trigonal potassium hexafluorogermanate by DFT (PBEsol) → low-frequency dielectric constant 7